Crystal & Space group & Theory & Direct absorption edge (α = 1 μm⁻¹) [eV] & Calculated absorption onset energy minus bandgap [eV] & Direct absorption edge (α = 10 μm⁻¹) [eV] & α at 589 nm (direct transitions only) [per μm] & Ideal solar conversion efficiency of a 0.5 micron thick PV cell without phonon-assisted absorption [%] \\
\hline
FeNbO$_{4}$ & Pna2$_{1}$ & r²SCAN+U shifted to the HSE06 gap & 3.74 & 0.16 & 3.95 & 0.00 & 0.4 \\